Calculated properties

Q: What does r2SCAN ΔSCF on r2SCAN+rVV10 geometries give for a surface Mo atom (bonded to H and 10 Mo; level with the adsorbate-free surface's top heavy atom; one of 2 alike) beside the adsorbed product of the step NMe2* → MeN=CH2* + H* (earlier: NMe2 is adsorbed alone) on bare Mo(110) (coverage 0.89 per nm²) (remark: its lab check passed, but had no case like this; the product may have lower forms)?
A: The Mo 3d5/2 core-level binding energy relative to EF (calibrated against one experimental peak) is 227.75 eV, the Mo 3d5/2 binding energy shift relative to the substrate peak is -0.15 eV, the Mo 3d5/2 CLS in the initial-state approximation, relative to the substrate peak is -0.05 eV and the final-state contribution to the Mo 3d5/2 core-level shift relative to the substrate peak is -0.10 eV.